Computed values

[r2SCAN+rVV10] Hf₈FeCoZn₂ (I4/mmm): near-Fermi-level density of states (DOS, window half-width ≈ 0.4 eV) = 0.668 states/eV per atom, spin polarisation near the Fermi level = -11.50 %, max. atomic spin moment ms = 1.298 μ_B
[LDA+SOC] CaGa₃Al (1 0 0) (I4mm), d_slab = 10.8 Å: near-Fermi-level density of states (DOS, window half-width ≈ 0.2 eV) = 0.357 states/eV per atom
[HISS] BaFeTeO₆ (112̄0) (P312), d_slab = 7.6 Å: max. atomic spin moment ms = 4.175 μ_B
[MS1] MgBeCd₂Te₄ (0 1 0) (Cm), d_slab = 6.6 Å: ionization energy = 5.48 eV
[AM05] nine-layer rhombohedral BaRuO₃, Bi_Ru (site 1 of 2), site fraction 1/6: near-Fermi-level density of states (DOS, window half-width ≈ 0.4 eV) = 0.571 states/eV per atom
[N12-SX] PbGaBO₄ (Pnma), Vac_B×, 28-site supercell: calculated maximum bandgap in the neighbourhood of the Fermi energy = 1.568 eV, calculated energy gap between occupied and unoccupied states = 1.419 eV, net spin magnetization integrated over the cell = 3 μ_B, max. atomic spin moment ms = 0.790 μ_B
[PBEsol+D3(BJ)] GaAl₂Te₃ (C2/m), nanosheet, 2 ML: electron affinity χ = 3.48 eV
[r2SCAN+SOC] Zn₈S₄Se₃Te (Pmm2), Vac_Se× (site 1 of 2), 32-site supercell: calculated maximum bandgap in the neighbourhood of the Fermi energy = 1.453 eV, calculated energy gap between occupied and unoccupied states = 1.453 eV
[LDA] Cr₇Ge (P4/mmm), middle pair: near-Fermi-level density of states (DOS, window half-width ≈ 0.4 eV) = 0.917 states/eV per atom, net spin magnetization integrated over the cell = 0.002 μ_B, max. atomic spin moment ms = 0.000 μ_B
[HSE06] ZrTiGe2O8 (Cmm2), (010) surface, 9.8 Å film: calculated Eg (direct) = 2.960 eV
[OFR2] PdPtNi2Si4 (Pm): V/N = 13.4 Å^3/atom
[HSE06] Sc₂InN₃ (0 0 1) (Cmcm), d_slab = 4.5 Å: mean nearest-neighbour distance = 2.164 Å, film thickness measured between the outermost atomic centers = 2.461 Å, min. internuclear distance = 2.110 Å
[r2SCAN] La₆NSe₃S₂ (C2/m), Vac_La× (site 1 of 2), 36-site supercell: mean radial shift ⟨Δr⟩ of the defect's first neighbours (negative if inward) = 0.082 Å, max. displacement of host atoms = 0.382 Å
[PBEsol+SOC] TbCu4In (F-43m), Sc substituting for Tb, 1 in 4: near-Fermi-level density of states (DOS, window half-width ≈ 0.4 eV) = 0.903 states/eV per atom, net spin magnetization integrated over the cell = 17.89 μ_B, max. atomic spin moment ms = 5.691 μ_B, largest orbital moment magnitude on any atom = 1.857 μ_B
[rev-vdW-DF2] TiIrGa₅ (P4/mmm): near-Fermi-level density of states (DOS, window half-width ≈ 0.4 eV) = 0.474 states/eV per atom
[r2SCAN] Sr₂Nb₂O₇ (C2/m): harmonic average of the effective mass of holes over crystal directions = 1.983 m_0
[r2SCAN] NpO2 (Fm-3m), (111) surface, 12.3 Å film: max. atomic spin moment ms = 2.692 μ_B
[r2SCAN+D3(BJ)] Sn₃Ge₃S₄Se₈, nanosheet: electron band mass = 0.38 m_0
[PBEsol] YTi2Ir2 (I4/mmm), (100) surface, 8.4 Å film: workfunction = 3.89 eV
[PBEsol] MgHgS₂ (0 1 0) (Pna2₁), d_slab = 4.1 Å: calculated energy band gap = 2.38 eV
[r2SCAN] Cs₂CuAuCl₆ (1 0 0) (I4/mmm), d_slab = 14.2 Å: ionization energy = 6.01 eV
[PBEsol] ScIrAu₂ (P4/mmm), Au_Ir×, 32-atom cell, chemical potentials of the pure elements: defect formation enthalpy ΔHf = 0.40 eV
[r2SCAN] Mg₂Sc₂Ir₄B (I4/mmm), Sn_Mg, site fraction 1/8: ΔE_sub = 0.77 eV
[HSEsol] Ca4AuSnN2 (Amm2), (010) surface, 8.7 Å film (remark: doubtful: it includes the strain energy of another functional's geometry): surface energy = 1.19 J/m2
[PBEsol] In₂Ga₃As₄Sb (I4̄m2), Liᵢ×, 30-atom cell, chemical potentials of the pure elements: defect formation enthalpy ΔHf = -0.15 eV
[TM] Na₂IrF₆ (P3̄1m), Vac_Na×, 27-atom cell, chemical potentials of the pure elements (remark: doubtful: it includes the strain energy of another functional's geometry): defect formation enthalpy ΔHf = 4.07 eV
[vdW-DF2] Rb₄Ag₂As₂SeS₇ (P1), far configuration (remark: doubtful: it includes the strain energy of another functional's geometry): pair interaction energy E_int (negative values indicate attraction) = 0.020 eV
[HSE06] Ag2CdSiS4 (Pmn21), Sb substituting for Si, 1 in 4: calculated energy gap between occupied and unoccupied states = 0.599 eV, net spin magnetization integrated over the cell = 1 μ_B, max. atomic spin moment ms = 0.208 μ_B
[HSE06] Ba₂CaRuO₆ (Fm3̄m), Ta_Ca, site fraction 1/4 (remark: not the ground state): ΔE_sub = -6.64 eV
[HSE06] Ba₃SiO₅ (I4/mcm), Zn_Si, site fraction 1/4: ΔE_sub = 9.67 eV
[r2SCAN+rVV10] Co₅Si₃ (P6₃/mcm), Fe_Co (8-fold site), site fraction 1/20 (remark: doubtful: it includes the strain energy of another functional's geometry): ΔE_sub = -0.07 eV
[r2SCAN] SnGe2Si5 (P-42m), Sb substituting for Sn, 1 in 4: length of lattice vector a = 5.638 Å, c = 5.611 Å, avg. dopant–NN distance (4 neighbors) = 2.575 Å, relative variation of the volume per atom = -0.284 %